First-principles data

[a fit to the RPA's screening (on r²SCAN's bands)] BeSiAs2 (Pmc21): inverse range of the screening = 1.24 Å⁻¹
[a fit to the RPA's screening (on r²SCAN's bands)] Be5GeAs2Se4 (P-4m2): inverse range of the screening = 1.25 Å⁻¹
[a fit to the RPA's screening (on r²SCAN's bands)] KNaCuAsO4 (I-4): inverse range of the screening = 1.36 Å⁻¹
[a fit to the RPA's screening (on r²SCAN's bands)] MgGa2O4 (P4122): inverse range of the screening = 1.45 Å⁻¹
[a fit to the RPA's screening (on r²SCAN's bands)] Cu2B2SeS3 (C2): inverse range of the screening = 1.37 Å⁻¹
[a fit to the RPA's screening (on r²SCAN's bands)] Sb(BO3)(TeO3) (P21): inverse range of the screening = 1.36 Å⁻¹
[a fit to the RPA's screening (on r²SCAN's bands)] C2H4B7N7 (Pm): inverse range of the screening = 1.39 Å⁻¹
[a fit to the RPA's screening (on r²SCAN's bands)] BaTiF6 (R-3m): inverse range of the screening = 1.43 Å⁻¹
[a fit to the RPA's screening (on r²SCAN's bands)] Rb3Ca2VMo2O12 (C2): inverse range of the screening = 1.33 Å⁻¹
[a fit to the RPA's screening (on r²SCAN's bands)] TaSiN3 (C2/m): inverse range of the screening = 1.44 Å⁻¹
[a fit to the RPA's screening (on r²SCAN's bands)] Rb2CuTaTe4 (Fddd): inverse range of the screening = 1.13 Å⁻¹
[a fit to the RPA's screening (on r²SCAN's bands)] ZnB3As3Se (R3m): inverse range of the screening = 1.31 Å⁻¹